Computed values

[a collision-limit estimate on ωB97M-V//PBE0-D3(BJ)] gas-phase reaction NbCl4(OMe) → NbCl4 + OMe (remark: not checked against measurements; unsure, as CCSD(T) disagrees): log₁₀ of the upper-bound high-pressure-limit rate coefficient in s⁻¹ at 200 °C = -14.5, log₁₀ of the upper-bound high-pressure-limit rate coefficient in s⁻¹ at 300 °C = -8.7, log₁₀ of the upper-bound high-pressure-limit rate coefficient in s⁻¹ at 400 °C = -4.7
[a collision-limit estimate on PBE0-D3(BJ)] gas-phase reaction BMe2(CH2SiMe3) → BMe2 + CH2SiMe3 (remark: not checked against measurements): log₁₀ of the upper-bound high-pressure-limit rate coefficient in s⁻¹ at 200 °C = -26.8, log₁₀ of the upper-bound high-pressure-limit rate coefficient in s⁻¹ at 300 °C = -18.5, log₁₀ of the upper-bound high-pressure-limit rate coefficient in s⁻¹ at 400 °C = -12.7
[a collision-limit estimate on ωB97M(2)//PBE0-D3(BJ)] gas-phase reaction P(SiH3)3 → P(SiH3)2 + SiH3 (remark: not checked against measurements): log₁₀ of the upper-bound high-pressure-limit rate coefficient in s⁻¹ at 200 °C = -15.9, log₁₀ of the upper-bound high-pressure-limit rate coefficient in s⁻¹ at 300 °C = -9.8, log₁₀ of the upper-bound high-pressure-limit rate coefficient in s⁻¹ at 400 °C = -5.6
[a collision-limit estimate on ωB97M-V//PBE0-D3(BJ)] gas-phase reaction HfCl3(OSiH3) → HfCl3 + OSiH3 (remark: not checked against measurements): log₁₀ of the upper-bound high-pressure-limit rate coefficient in s⁻¹ at 200 °C = -45.1, log₁₀ of the upper-bound high-pressure-limit rate coefficient in s⁻¹ at 300 °C = -34.0, log₁₀ of the upper-bound high-pressure-limit rate coefficient in s⁻¹ at 400 °C = -26.2
[a collision-limit estimate on r²SCAN-D4//PBE0-D3(BJ)] the gas-phase reaction SbH2(OtBu) → SbH2 + OtBu (remark: not checked against measurements): log₁₀ of the upper-bound high-pressure-limit rate coefficient in s⁻¹ at 200 °C = -8.9, log₁₀ of the upper-bound high-pressure-limit rate coefficient in s⁻¹ at 300 °C = -4.2, log₁₀ of the upper-bound high-pressure-limit rate coefficient in s⁻¹ at 400 °C = -0.8
[a collision-limit estimate on PBE0-D3(BJ)] gas-phase reaction Cu(hfac)(py) → Cu(hfac) + pyridine, hfac: hexafluoroacetylacetonato, py: pyridine (remark: not checked against measurements): log₁₀ of the upper-bound high-pressure-limit rate coefficient in s⁻¹ at 200 °C = 1.4, log₁₀ of the upper-bound high-pressure-limit rate coefficient in s⁻¹ at 300 °C = 4.5, log₁₀ of the upper-bound high-pressure-limit rate coefficient in s⁻¹ at 400 °C = 6.6
[a collision-limit estimate on CCSD(T)//PBE0-D3(BJ)] gas-phase reaction HfPh(NMe2)3 → Hf(NMe2)3 + Ph (remark: not checked against measurements): log₁₀ of the upper-bound high-pressure-limit rate coefficient in s⁻¹ at 200 °C = -23.1, log₁₀ of the upper-bound high-pressure-limit rate coefficient in s⁻¹ at 300 °C = -15.7, log₁₀ of the upper-bound high-pressure-limit rate coefficient in s⁻¹ at 400 °C = -10.5
[a collision-limit estimate on ωB97M-V//PBE0-D3(BJ)] the gas-phase reaction GaMe2Br → GaMeBr + Me (remark: not checked against measurements): log₁₀ of the upper-bound high-pressure-limit rate coefficient in s⁻¹ at 200 °C = -16.0, log₁₀ of the upper-bound high-pressure-limit rate coefficient in s⁻¹ at 300 °C = -10.0, log₁₀ of the upper-bound high-pressure-limit rate coefficient in s⁻¹ at 400 °C = -5.8
[a collision-limit estimate on CCSD(T)//PBE0-D3(BJ)] gas-phase reaction Zr(iBu)(OMe)3 → Zr(OMe)3 + iBu (remark: not checked against measurements): log₁₀ of the upper-bound high-pressure-limit rate coefficient in s⁻¹ at 200 °C = -11.1, log₁₀ of the upper-bound high-pressure-limit rate coefficient in s⁻¹ at 300 °C = -5.6, log₁₀ of the upper-bound high-pressure-limit rate coefficient in s⁻¹ at 400 °C = -1.7
[a collision-limit estimate on PBE0-D3(BJ)] the gas-phase reaction Ga(hmds)3 → Ga(hmds)2 + hmds, hmds: bis(trimethylsilyl)amido (remark: not checked against measurements): log₁₀ of the upper-bound high-pressure-limit rate coefficient in s⁻¹ at 200 °C = -18.2, log₁₀ of the upper-bound high-pressure-limit rate coefficient in s⁻¹ at 300 °C = -10.8, log₁₀ of the upper-bound high-pressure-limit rate coefficient in s⁻¹ at 400 °C = -5.6
[a collision-limit estimate on ωB97M-V//PBE0-D3(BJ)] gas-phase reaction WF5(OH) → WF4(OH) + F (remark: not checked against measurements): log₁₀ of the upper-bound high-pressure-limit rate coefficient in s⁻¹ at 200 °C = -32.5, log₁₀ of the upper-bound high-pressure-limit rate coefficient in s⁻¹ at 300 °C = -23.9, log₁₀ of the upper-bound high-pressure-limit rate coefficient in s⁻¹ at 400 °C = -17.8
[a collision-limit estimate on ωB97M-V//PBE0-D3(BJ)] gas-phase reaction MoCl3(OH)2 → MoCl3(OH) + OH (remark: not checked against measurements): log₁₀ of the upper-bound high-pressure-limit rate coefficient in s⁻¹ at 200 °C = -11.0, log₁₀ of the upper-bound high-pressure-limit rate coefficient in s⁻¹ at 300 °C = -5.9, log₁₀ of the upper-bound high-pressure-limit rate coefficient in s⁻¹ at 400 °C = -2.3
[a collision-limit estimate on CCSD(T)//PBE0-D3(BJ)] gas-phase reaction Y(NHtBu)3 → Y(NHtBu)2 + NHtBu (remark: not checked against measurements): log₁₀ of the upper-bound high-pressure-limit rate coefficient in s⁻¹ at 200 °C = -21.9, log₁₀ of the upper-bound high-pressure-limit rate coefficient in s⁻¹ at 300 °C = -14.3, log₁₀ of the upper-bound high-pressure-limit rate coefficient in s⁻¹ at 400 °C = -9.0
[a collision-limit estimate on CCSD(T)//PBE0-D3(BJ)] the gas-phase reaction CrO2Me2 → CrO2Me + Me (remark: not checked against measurements; a large T1 diagnostic; the program warned about an electronic state): log₁₀ of the upper-bound high-pressure-limit rate coefficient in s⁻¹ at 200 °C = -8.2, log₁₀ of the upper-bound high-pressure-limit rate coefficient in s⁻¹ at 300 °C = -3.5, log₁₀ of the upper-bound high-pressure-limit rate coefficient in s⁻¹ at 400 °C = -0.3
[a collision-limit estimate on r²SCAN-D4//PBE0-D3(BJ)] gas-phase reaction Hf(NMe2)3(OCH2CF3) → Hf(NMe2)3 + OCH2CF3 (remark: not checked against measurements): log₁₀ of the upper-bound high-pressure-limit rate coefficient in s⁻¹ at 200 °C = -35.2, log₁₀ of the upper-bound high-pressure-limit rate coefficient in s⁻¹ at 300 °C = -25.5, log₁₀ of the upper-bound high-pressure-limit rate coefficient in s⁻¹ at 400 °C = -18.7
[a collision-limit estimate on ωB97M-V//PBE0-D3(BJ)] gas-phase reaction HfCl3(NSi2H6) → HfCl3 + NSi2H6, NSi2H6: disilylamido (remark: not checked against measurements): log₁₀ of the upper-bound high-pressure-limit rate coefficient in s⁻¹ at 200 °C = -33.1, log₁₀ of the upper-bound high-pressure-limit rate coefficient in s⁻¹ at 300 °C = -24.0, log₁₀ of the upper-bound high-pressure-limit rate coefficient in s⁻¹ at 400 °C = -17.5
[a collision-limit estimate on r²SCAN-D4//PBE0-D3(BJ)] the gas-phase reaction [Sn(OtBu)2]2 → 2 Sn(OtBu)2 (remark: not checked against measurements): log₁₀ of the upper-bound high-pressure-limit rate coefficient in s⁻¹ at 200 °C = 2.7, log₁₀ of the upper-bound high-pressure-limit rate coefficient in s⁻¹ at 300 °C = 5.8, log₁₀ of the upper-bound high-pressure-limit rate coefficient in s⁻¹ at 400 °C = 8.1
[a collision-limit estimate on r²SCAN-D4//PBE0-D3(BJ)] gas-phase reaction GeH3Me → GeH3 + Me (remark: not checked against measurements): log₁₀ of the upper-bound high-pressure-limit rate coefficient in s⁻¹ at 200 °C = -15.2, log₁₀ of the upper-bound high-pressure-limit rate coefficient in s⁻¹ at 300 °C = -9.4, log₁₀ of the upper-bound high-pressure-limit rate coefficient in s⁻¹ at 400 °C = -5.3
[a collision-limit estimate on ωB97M(2)//PBE0-D3(BJ)] gas-phase reaction Zr(MeCp)Br3 → Zr(MeCp)Br2 + Br (remark: not checked against measurements): log₁₀ of the upper-bound high-pressure-limit rate coefficient in s⁻¹ at 200 °C = -26.2, log₁₀ of the upper-bound high-pressure-limit rate coefficient in s⁻¹ at 300 °C = -18.6, log₁₀ of the upper-bound high-pressure-limit rate coefficient in s⁻¹ at 400 °C = -13.2
[a collision-limit estimate on ωB97M-V//PBE0-D3(BJ)] gas-phase reaction Fe(dmap)3 → Fe(dmap)2 + dmap, dmap: 1-dimethylamino-2-propoxo (remark: not checked against measurements; a ground state's spin is unsure): log₁₀ of the upper-bound high-pressure-limit rate coefficient in s⁻¹ at 200 °C = -6.9, log₁₀ of the upper-bound high-pressure-limit rate coefficient in s⁻¹ at 300 °C = -1.9, log₁₀ of the upper-bound high-pressure-limit rate coefficient in s⁻¹ at 400 °C = 1.5
[a collision-limit estimate on ωB97M(2)//PBE0-D3(BJ)] gas-phase reaction Zn(SiMe3)Cl → ZnCl + SiMe3 (remark: not checked against measurements): log₁₀ of the upper-bound high-pressure-limit rate coefficient in s⁻¹ at 200 °C = -15.4, log₁₀ of the upper-bound high-pressure-limit rate coefficient in s⁻¹ at 300 °C = -9.5, log₁₀ of the upper-bound high-pressure-limit rate coefficient in s⁻¹ at 400 °C = -5.3
[a collision-limit estimate on PBE0-D3(BJ)] the gas-phase reaction AlH2(hmds) → AlH2 + hmds, hmds: bis(trimethylsilyl)amido (remark: not checked against measurements): log₁₀ of the upper-bound high-pressure-limit rate coefficient in s⁻¹ at 200 °C = -29.7, log₁₀ of the upper-bound high-pressure-limit rate coefficient in s⁻¹ at 300 °C = -21.1, log₁₀ of the upper-bound high-pressure-limit rate coefficient in s⁻¹ at 400 °C = -15.1
[a collision-limit estimate on CCSD(T)//PBE0-D3(BJ)] the gas-phase reaction GeMe3(NMe2) → GeMe3 + NMe2 (remark: not checked against measurements): log₁₀ of the upper-bound high-pressure-limit rate coefficient in s⁻¹ at 200 °C = -16.3, log₁₀ of the upper-bound high-pressure-limit rate coefficient in s⁻¹ at 300 °C = -10.1, log₁₀ of the upper-bound high-pressure-limit rate coefficient in s⁻¹ at 400 °C = -5.7
[a collision-limit estimate on ωB97M(2)//PBE0-D3(BJ)] the gas-phase reaction [Ge(OtBu)2]2 → 2 Ge(OtBu)2 (remark: not checked against measurements): log₁₀ of the upper-bound high-pressure-limit rate coefficient in s⁻¹ at 200 °C = 9.9, log₁₀ of the upper-bound high-pressure-limit rate coefficient in s⁻¹ at 300 °C = 11.8, log₁₀ of the upper-bound high-pressure-limit rate coefficient in s⁻¹ at 400 °C = 13.1
[a collision-limit estimate on PBE0-D3(BJ)] gas-phase reaction SnMe3(OSiH3) → SnMe2(OSiH3) + Me (remark: not checked against measurements): log₁₀ of the upper-bound high-pressure-limit rate coefficient in s⁻¹ at 200 °C = -13.0, log₁₀ of the upper-bound high-pressure-limit rate coefficient in s⁻¹ at 300 °C = -7.6, log₁₀ of the upper-bound high-pressure-limit rate coefficient in s⁻¹ at 400 °C = -3.8
[a collision-limit estimate on ωB97M(2)//PBE0-D3(BJ)] the gas-phase reaction SiF4(NHMe2) → SiF4 + HNMe2 (remark: not checked against measurements): log₁₀ of the upper-bound high-pressure-limit rate coefficient in s⁻¹ at 200 °C = 12.4
[a collision-limit estimate on r²SCAN-D4//PBE0-D3(BJ)] the gas-phase reaction GaF(OH)2 → GaF(OH) + OH (remark: not checked against measurements): log₁₀ of the upper-bound high-pressure-limit rate coefficient in s⁻¹ at 200 °C = -26.0, log₁₀ of the upper-bound high-pressure-limit rate coefficient in s⁻¹ at 300 °C = -18.3, log₁₀ of the upper-bound high-pressure-limit rate coefficient in s⁻¹ at 400 °C = -12.9
[a collision-limit estimate on ωB97M(2)//PBE0-D3(BJ)] gas-phase reaction SnHEt3 → SnHEt2 + Et (remark: not checked against measurements): log₁₀ of the upper-bound high-pressure-limit rate coefficient in s⁻¹ at 200 °C = -10.5, log₁₀ of the upper-bound high-pressure-limit rate coefficient in s⁻¹ at 300 °C = -5.1, log₁₀ of the upper-bound high-pressure-limit rate coefficient in s⁻¹ at 400 °C = -1.4
[a collision-limit estimate on ωB97M(2)//PBE0-D3(BJ)] the gas-phase reaction ZnMe2(NHMe2) → ZnMe2 + HNMe2 (remark: not checked against measurements): log₁₀ of the upper-bound high-pressure-limit rate coefficient in s⁻¹ at 200 °C = 12.6
[a collision-limit estimate on ωB97M(2)//PBE0-D3(BJ)] gas-phase reaction TiCl3(StBu) → TiCl3 + StBu (remark: not checked against measurements): log₁₀ of the upper-bound high-pressure-limit rate coefficient in s⁻¹ at 200 °C = -11.4, log₁₀ of the upper-bound high-pressure-limit rate coefficient in s⁻¹ at 300 °C = -6.1, log₁₀ of the upper-bound high-pressure-limit rate coefficient in s⁻¹ at 400 °C = -2.3
[a collision-limit estimate on r²SCAN-D4//PBE0-D3(BJ)] gas-phase reaction AlMe2(hmds) → AlMe2 + hmds, hmds: bis(trimethylsilyl)amido (remark: not checked against measurements): log₁₀ of the upper-bound high-pressure-limit rate coefficient in s⁻¹ at 200 °C = -28.5, log₁₀ of the upper-bound high-pressure-limit rate coefficient in s⁻¹ at 300 °C = -19.9, log₁₀ of the upper-bound high-pressure-limit rate coefficient in s⁻¹ at 400 °C = -14.0
[a collision-limit estimate on PBE0-D3(BJ)] gas-phase reaction AlHCl2 → AlHCl + Cl (remark: not checked against measurements): log₁₀ of the upper-bound high-pressure-limit rate coefficient in s⁻¹ at 200 °C = -36.0, log₁₀ of the upper-bound high-pressure-limit rate coefficient in s⁻¹ at 300 °C = -26.8, log₁₀ of the upper-bound high-pressure-limit rate coefficient in s⁻¹ at 400 °C = -20.3